First-principles data

r2SCAN run on rhombohedral B1 Ba2 Ge1 Pt6 (space group No. 166) finished: Bader partial charge averaged over Ba sites = 1.33 e, Bader partial charge averaged over Pt sites = -0.54 e, Bader partial charge averaged over Ge sites = 0.41 e, Bader partial charge averaged over B sites = 0.20 e
r2SCAN run on orthorhombic B4 Co1 Gd1 (space group No. 55) finished: Bader partial charge averaged over Gd sites = 1.65 e, Bader partial charge averaged over Co sites = 0.33 e, Bader partial charge averaged over B sites = -0.49 e
r²SCAN+U run on monoclinic F6 Fe1 Sr2 (space group No. 14) finished: Bader partial charge averaged over Sr sites = 1.73 e, Bader partial charge averaged over Fe sites = 1.55 e, Bader partial charge averaged over F sites = -0.83 e
r²SCAN+U run on trigonal Co1 F6 Sr1 Zn1 (space group No. 163) finished: Bader partial charge averaged over Sr sites = 1.75 e, Bader partial charge averaged over Zn sites = 1.51 e, Bader partial charge averaged over Co sites = 1.54 e, Bader partial charge averaged over F sites = -0.80 e
r2SCAN run on hexagonal Au2 Ga1 Mg1 (space group No. 194) finished: Bader partial charge averaged over Mg sites = 1.64 e, Bader partial charge averaged over Au sites = -1.09 e, Bader partial charge averaged over Ga sites = 0.54 e
r2SCAN run on monoclinic Ba3 F2 N2 Sr1 (space group No. 8) finished: Bader partial charge averaged over Ba sites = 1.35 e, Bader partial charge averaged over Sr sites = 1.51 e, Bader partial charge averaged over N sites = -1.88 e, Bader partial charge averaged over F sites = -0.90 e
r2SCAN run on orthorhombic Co3 Si1 (space group No. 62) finished: Bader partial charge averaged over Co sites = -0.14 e, Bader partial charge averaged over Si sites = 0.41 e
r²SCAN+rVV10 run on triclinic C₁₁H₉F₂NO₂ (space group No. 2) finished: Bader partial charge averaged over C sites = 0.36 e, Bader partial charge averaged over H sites = 0.13 e, Bader partial charge averaged over O sites = -1.19 e, Bader partial charge averaged over N sites = -1.35 e, Bader partial charge averaged over F sites = -0.68 e